Relaxed structures from a DFT study of one Zn atom on free-standing monolayer 1H-MoTe2 with one Te vacancy in the upper face

They can include metastable forms and reference structures, such as a clean host or a free molecule. Learned potentials proposed many of the starting structures, and made any amorphous part.

A slab (Mo21Te41Zn), relaxed in r2SCAN+rVV10:
63
Lattice="15.928 3.0653 0 -10.6187 12.2614 0 0 0 18" pbc="T T F"
Te -0.002 0.033 6.214
Te -1.786 3.062 6.429
Te 1.783 3.055 6.435
Te 12.416 3.132 6.435
Te -7.106 12.324 6.429
Te 3.577 12.3 6.43
Te 7.033 12.302 6.435
Te 5.318 3.1 6.485
Te 8.859 3.106 6.488
Te 3.54 6.148 6.488
Te -3.545 6.157 6.479
Te 0 6.155 6.467
Te 7.078 6.163 6.502
Te 10.61 6.171 6.485
Te -5.318 9.231 6.466
Te -1.772 9.228 6.476
Te 1.775 9.228 6.478
Te 5.305 9.218 6.485
Te 8.834 9.234 6.487
Te -3.545 12.3 6.479
Te 0.004 12.298 6.466
Mo 1.614 0.957 8.145
Mo 14.317 4.035 8.145
Mo 5.301 13.498 8.146
Mo -0.003 4.061 8.218
Mo -7.13 10.28 8.217
Mo 1.819 13.343 8.217
Mo 5.281 1.055 8.262
Mo -3.529 4.096 8.262
Mo 3.527 4.086 8.268
Mo 7.087 4.115 8.291
Mo 10.651 4.127 8.268
Mo -5.32 7.189 8.272
Mo -1.771 7.174 8.267
Mo 1.769 7.175 8.272
Mo 5.299 7.179 8.291
Mo 8.847 7.195 8.291
Mo -3.551 10.254 8.266
Mo 0.007 10.256 8.266
Mo 3.552 10.272 8.262
Mo 7.054 10.275 8.267
Mo -1.764 13.321 8.272
Te -1.708 2.973 10.007
Te 1.703 2.961 10.003
Te 12.538 3.109 10.003
Te -0.003 6.107 10.039
Te -5.359 9.258 10.039
Te -7.221 12.301 10.007
Te 0.048 12.32 10.039
Te 3.614 12.411 10.006
Te 6.992 12.418 10.003
Te 5.296 3.081 10.075
Te 8.885 3.095 10.073
Te -3.536 6.148 10.06
Te 3.517 6.131 10.073
Te 7.078 6.163 10.087
Te 10.638 6.161 10.075
Te -1.771 9.228 10.058
Te 1.779 9.241 10.059
Te 5.299 9.247 10.075
Te 8.83 9.262 10.073
Te -3.557 12.296 10.059
Zn -0.003 0.051 11.786

A slab (Mo21Te41Zn), relaxed in r2SCAN+rVV10:
63
Lattice="15.928 3.0653 0 -10.6187 12.2614 0 0 0 18" pbc="T T F"
Zn 13.999 4.171 5.739
Te -10.61 12.256 8.393
Te -1.782 3.047 8.592
Te 1.788 3.023 8.607
Te 12.402 3.089 8.597
Te -3.546 6.126 8.65
Te 0.004 6.127 8.64
Te -5.318 9.199 8.64
Te -1.771 9.195 8.648
Te -7.106 12.292 8.607
Te 0.003 12.262 8.639
Te 3.578 12.265 8.601
Te 7.032 12.27 8.612
Te 5.32 3.068 8.659
Te 8.857 3.075 8.659
Te 3.542 6.116 8.662
Te 7.078 6.131 8.676
Te 10.607 6.141 8.653
Te 1.778 9.196 8.651
Te 5.305 9.184 8.661
Te 8.833 9.202 8.66
Te -3.545 12.268 8.651
Mo 1.619 0.933 10.328
Mo 14.303 4.012 10.296
Mo 5.297 13.457 10.328
Mo 5.282 1.023 10.437
Mo 0.004 4.031 10.389
Mo 3.529 4.055 10.442
Mo 10.65 4.096 10.438
Mo -1.771 7.142 10.438
Mo 1.772 7.145 10.447
Mo 12.399 7.129 10.433
Mo -5.319 7.156 10.446
Mo -7.129 10.246 10.391
Mo -3.549 10.223 10.439
Mo 0.007 10.22 10.44
Mo 3.552 10.24 10.437
Mo 7.055 10.242 10.443
Mo -1.764 13.29 10.444
Mo 1.82 13.306 10.389
Mo 7.088 4.083 10.465
Mo 5.3 7.146 10.466
Mo 8.847 7.164 10.464
Te -1.707 2.939 12.17
Te 1.704 2.937 12.18
Te 5.298 3.049 12.249
Te 8.888 3.063 12.246
Te 12.539 3.079 12.165
Te -3.535 6.113 12.231
Te -0.002 6.076 12.21
Te 3.518 6.099 12.249
Te 10.639 6.128 12.245
Te -5.356 9.225 12.212
Te -1.771 9.195 12.23
Te 1.779 9.209 12.235
Te 5.3 9.214 12.249
Te 8.832 9.23 12.248
Te -7.216 12.267 12.182
Te -3.555 12.264 12.233
Te 0.047 12.287 12.21
Te 3.608 12.376 12.184
Te 6.995 12.383 12.178
Te 7.08 6.131 12.261

A slab (Mo21Te41Zn), relaxed in r2SCAN+rVV10:
63
Lattice="15.928 3.0653 0 -10.6187 12.2614 0 0 0 18" pbc="T T F"
Zn 5.324 13.121 5.736
Te 0.014 0.021 8.397
Te -1.77 3.038 8.61
Te 1.799 3.033 8.615
Te 12.429 3.113 8.61
Te 0.015 6.133 8.643
Te -5.299 9.209 8.643
Te -7.088 12.304 8.605
Te 0.015 12.278 8.643
Te 3.575 12.272 8.595
Te 7.064 12.273 8.601
Te 5.334 3.079 8.664
Te 8.873 3.086 8.665
Te -3.53 6.133 8.654
Te 3.555 6.125 8.663
Te 7.092 6.141 8.679
Te 10.624 6.15 8.663
Te -1.756 9.206 8.652
Te 1.79 9.204 8.653
Te 5.319 9.193 8.657
Te 8.85 9.21 8.662
Te -3.531 12.28 8.654
Mo 1.639 0.936 10.331
Mo 14.323 4.013 10.331
Mo 5.315 13.457 10.3
Mo 5.296 1.033 10.44
Mo 0.013 4.041 10.394
Mo -3.514 4.075 10.44
Mo 3.543 4.066 10.446
Mo 10.664 4.106 10.445
Mo -5.305 7.165 10.447
Mo -1.757 7.153 10.443
Mo 1.785 7.154 10.449
Mo -3.533 10.234 10.443
Mo 0.023 10.233 10.441
Mo -7.111 10.261 10.392
Mo 3.567 10.25 10.437
Mo 7.069 10.252 10.442
Mo -1.752 13.301 10.45
Mo 1.829 13.326 10.393
Mo 7.103 4.094 10.469
Mo 5.313 7.157 10.468
Mo 8.861 7.174 10.469
Te 1.72 2.944 12.182
Te -1.694 2.955 12.185
Te 12.545 3.084 12.183
Te -3.521 6.127 12.236
Te 0.012 6.087 12.215
Te -5.342 9.235 12.213
Te -1.755 9.207 12.233
Te 1.795 9.22 12.235
Te 5.314 9.226 12.249
Te 8.844 9.242 12.249
Te -7.199 12.275 12.187
Te -3.542 12.275 12.238
Te 0.061 12.298 12.214
Te 3.63 12.39 12.174
Te 7.006 12.397 12.169
Te 5.312 3.06 12.252
Te 8.9 3.074 12.252
Te 3.532 6.11 12.251
Te 7.091 6.143 12.264
Te 10.651 6.14 12.252

A slab (Mo21Te41Zn), relaxed in r2SCAN+rVV10:
63
Lattice="15.928 3.0653 0 -10.6187 12.2614 0 0 0 18" pbc="T T F"
Zn 0 4.063 5.786
Te 5.308 15.29 8.349
Te -1.795 2.989 8.553
Te 1.793 2.983 8.559
Te 5.321 3.035 8.612
Te 8.861 3.042 8.614
Te 12.417 3.063 8.564
Te -3.55 6.093 8.598
Te 0 6.104 8.583
Te 3.545 6.086 8.608
Te 7.078 6.098 8.629
Te 10.607 6.107 8.612
Te -5.319 9.165 8.592
Te -1.774 9.166 8.601
Te 1.779 9.166 8.603
Te 5.305 9.153 8.613
Te 8.832 9.169 8.615
Te -3.547 12.238 8.605
Te 0.002 12.233 8.592
Te 3.577 12.236 8.559
Te 7.032 12.237 8.566
Te -7.107 12.255 8.558
Mo 1.616 0.891 10.28
Mo -0.002 4.001 10.319
Mo 14.316 3.967 10.279
Mo -7.129 10.212 10.345
Mo 1.816 13.276 10.344
Mo 5.3 13.428 10.282
Mo 3.531 4.028 10.394
Mo 7.088 4.049 10.419
Mo 10.653 4.062 10.394
Mo -5.319 7.123 10.399
Mo -1.777 7.11 10.39
Mo 1.775 7.112 10.397
Mo 5.299 7.114 10.418
Mo 8.846 7.131 10.419
Mo 12.397 7.102 10.388
Mo -3.551 10.192 10.392
Mo 0.007 10.188 10.391
Mo 3.553 10.208 10.391
Mo 7.054 10.21 10.397
Mo -5.341 13.252 10.389
Mo -1.765 13.256 10.399
Te -1.702 2.919 12.125
Te 1.698 2.908 12.121
Te 12.536 3.042 12.132
Te -7.219 12.234 12.136
Te 3.609 12.343 12.137
Te 6.996 12.35 12.133
Te 5.295 3.018 12.201
Te 8.887 3.03 12.2
Te -0.003 6.038 12.152
Te -3.536 6.084 12.186
Te 3.517 6.068 12.2
Te 7.078 6.098 12.214
Te 10.639 6.097 12.201
Te -5.357 9.192 12.166
Te -1.772 9.162 12.182
Te 1.779 9.174 12.186
Te 5.299 9.18 12.203
Te 8.831 9.198 12.201
Te -3.559 12.233 12.186
Te 0.045 12.252 12.165

A slab (Mo21Te41Zn), relaxed in r2SCAN+rVV10:
63
Lattice="15.928 3.0653 0 -10.6187 12.2614 0 0 0 18" pbc="T T F"
Te -0.001 0.001 7.192
Te -1.781 3.086 7.163
Te 1.78 3.086 7.165
Te 8.843 3.07 7.226
Te 12.364 3.066 7.165
Te -3.543 6.133 7.221
Te -0.002 6.129 7.243
Te 3.543 6.134 7.226
Te 7.077 6.132 7.233
Te -5.312 9.197 7.243
Te -1.771 9.196 7.217
Te 1.767 9.194 7.22
Te 8.846 9.191 7.226
Te 3.524 12.244 7.162
Te 7.089 12.243 7.166
Te -7.058 12.26 7.162
Te -3.538 12.263 7.221
Te -0.001 12.262 7.243
Te 5.308 3.064 7.25
Te 10.618 6.132 7.251
Te 5.306 9.198 7.25
Mo 1.807 1.042 8.934
Mo 14.12 4.111 8.934
Mo 5.305 13.241 8.934
Mo -0.002 4.037 8.998
Mo -3.508 4.09 9.018
Mo 3.507 4.089 9.019
Mo 7.091 4.096 9.033
Mo 10.631 4.06 9.019
Mo -5.312 7.133 9.024
Mo 5.308 7.138 9.033
Mo -1.789 7.161 9.022
Mo 1.785 7.161 9.024
Mo 8.834 7.161 9.033
Mo -7.124 10.244 8.998
Mo -3.524 10.229 9.022
Mo 0 10.199 9.022
Mo 3.517 10.246 9.017
Mo 7.094 10.244 9.019
Mo -5.324 13.253 9.017
Mo -1.787 13.295 9.024
Mo 1.811 13.308 8.998
Zn -0.001 0.001 10.512
Te -1.742 3.017 10.806
Te 1.74 3.016 10.803
Te 5.296 3.056 10.801
Te 8.858 3.065 10.829
Te 12.444 3.066 10.804
Te -3.537 6.124 10.824
Te -0.003 6.107 10.787
Te 3.531 6.122 10.829
Te 7.077 6.132 10.838
Te 10.631 6.126 10.801
Te -5.331 9.209 10.787
Te -1.771 9.196 10.826
Te 1.772 9.203 10.825
Te 5.305 9.212 10.801
Te 8.842 9.207 10.828
Te -7.137 12.261 10.806
Te -3.549 12.262 10.824
Te 0.019 12.272 10.787
Te 3.564 12.312 10.806
Te 7.048 12.312 10.803

A slab (Mo21Te41Zn), relaxed in r2SCAN+rVV10:
63
Lattice="15.928 3.0653 0 -10.6187 12.2614 0 0 0 18" pbc="T T F"
Te 5.456 15.118 6.787
Te -6.892 12.157 6.894
Te -1.84 3.284 6.971
Te 1.637 2.998 7.096
Te 5.258 3.056 7.144
Te -3.55 6.175 7.114
Te 0.005 6.299 7.051
Te -5.256 9.144 7.117
Te 7.114 12.16 7.064
Te 3.488 6.118 7.19
Te 7.028 6.104 7.212
Te 10.583 6.056 7.234
Te 8.83 9.137 7.194
Te 5.265 9.196 7.213
Te -1.747 9.25 7.171
Te 1.784 9.27 7.227
Te -3.479 12.286 7.183
Te 0.026 12.34 7.244
Te 8.863 3.068 7.27
Te 3.514 12.352 7.32
Te 12.681 3.268 7.695
Mo 1.945 0.678 8.65
Mo -0.495 1.625 8.628
Mo -0.138 4.33 8.843
Mo -7.067 10.188 8.845
Mo 3.432 4.004 8.906
Mo -5.295 7.131 8.947
Mo -1.769 7.17 8.936
Mo 12.308 7.237 8.937
Mo -3.552 10.222 8.946
Mo -5.365 13.243 8.902
Mo 5.552 13.362 8.87
Mo 6.991 4.051 9.001
Mo 5.26 7.136 8.999
Mo 8.807 7.115 9.009
Mo 1.717 7.171 8.976
Mo 3.559 10.242 9.037
Mo 7.069 10.223 8.969
Mo -0.02 10.259 9.013
Mo -1.775 13.284 9.055
Mo 10.529 4.095 9.151
Mo 1.646 13.233 9.186
Zn 14.367 2.817 10.054
Te 1.48 2.762 10.468
Te -1.842 2.976 10.591
Te 5.157 2.999 10.732
Te 3.45 6.036 10.737
Te -5.334 9.19 10.709
Te -7.156 12.173 10.689
Te 7.147 12.314 10.75
Te 7.012 6.101 10.797
Te -3.532 6.161 10.766
Te -0.041 6.163 10.791
Te 10.601 6.193 10.827
Te -1.809 9.193 10.758
Te 1.761 9.213 10.795
Te 5.317 9.187 10.801
Te 8.838 9.202 10.759
Te -3.625 12.249 10.756
Te 3.704 12.353 10.805
Te 8.701 3.051 10.869
Te -0.102 12.191 10.93
Te 12.064 2.969 11.213
